The (11-20) surface of LaPt4CuGa2 [R-3m] (8.5 Å film) was studied in rev-vdW-DF2, where its electronic DOS in a window of about ±0.2 eV centered on the Fermi energy equals 0.535 states/eV per atom.

Within rMS-RPBEl, AgAl (100) [P4/mmm] (12.8 Å film) is found to have an electronic DOS in a window of about ±0.2 eV centered on the Fermi energy of 0.318 states/eV per atom.

Ta3Mo (100) [Pmma] (9.2 Å film) was studied in hybrid DFT (HSE06), where its electronic DOS in a window of about ±0.2 eV centered on the Fermi energy equals 0.803 states/eV per atom.

ordered Si1.5Ge0.5C (010) [Cm] (9.3 Å film) was studied in DFT-PBEsol, where its electronic DOS in a window of about ±0.2 eV centered on the Fermi energy equals 0.297 states/eV per atom.

WMo2Ge6 (100) [Fmmm] (9.3 Å film) was studied in DFT-PBEsol, where its electronic DOS in a window of about ±0.2 eV centered on the Fermi energy equals 0.664 states/eV per atom.

Ti2V3C4 (001) [C2/m] (6.3 Å film) was studied in HISS, where its electronic DOS in a window of about ±0.2 eV centered on the Fermi energy equals 0.402 states/eV per atom.

ScGeO [P4/nmm] was studied in vdW-DF-C09, where its electronic DOS in a window of about ±0.2 eV centered on the Fermi energy equals 0.194 states/eV per atom.

Within mBEEF, Mg2LaPt (010) [Cmcm] (5.2 Å film) (remark: doubtful) is found to have an electronic DOS in a window of about ±0.2 eV centered on the Fermi energy of 0.697 states/eV per atom.